Formula & Functional & Remark & Work of separation per unit area [J m-2] \\
\hline
P4/mmm MnPd(001) on Pnma Sb2Se3(101), fit 2 & r2SCAN+rVV10 & this method failed a lab check: work of separation & 1.76 \\